{"formula": "O on C's site in a stack of monoclinic HfO2(001) between TaC(001) electrodes", "case": "1.1 Å from the electrode's outer plane at interface 1, at a site bonded to 1 Hf + 5 Ta, 7.5×10¹³ per cm²", "xc": "r2SCAN", "remark": "one site in one model; the defect moves or rebonds away from this site; includes another atom's leaving its site; includes a wider rearrangement of the stack; not checked against measurements", "formation energy at the electrode's Fermi level (against O2 molecules and graphite) [eV]": -3.68}
{"formula": "a shorted capacitor of tetragonal (P4mm) KNbO3 (001) between IrO2-ended SrIrO3(001) electrodes", "case": "17 cation planes thick, ending in KO, cubic perovskite SrIrO3 strained to fit the film, abrupt single-domain model", "xc": "RPBE on r²SCAN+rVV10 geometries", "remark": "the same calculation in r2SCAN+rVV10 missed its lab check; sensitive to spin; a band edge may be pinned at the Fermi level; includes any change in the interface's bonding", "ΔΦB for electrons (P away from electrode − P toward electrode) [eV]": 0.85}
{"formula": "Al substituting for Co at the coincidence interface of Si-terminated CoSi2(111) with Ru(0001)", "case": "A = 0.86 nm² per solute, coincidence lattice of 7:13 surface meshes, azimuthal rotation 5.2°, Ru strained by 2% and 2%", "xc": "PBEsol", "remark": "the same calculation in r2SCAN missed its lab check; an idealized interface, with no sites tried inside the Ru; the conductor would break within itself first", "Rice-Wang ΔW_sep per solute, solute retained on the cleaved CoSi2 surface (< 0 embrittling) [eV]": 0.21}
{"formula": "W", "sg": "Im-3m", "case": "free-standing 1.11 nm thick (100) film, 7 atomic layers", "xc": "RPBE on rescaled r²SCAN geometries", "remark": "the relaxation wasn't fully converged; functionals differ widely on its moments", "electronic density of states at the Fermi energy, N(EF) [states/(eV atom)]": 0.994}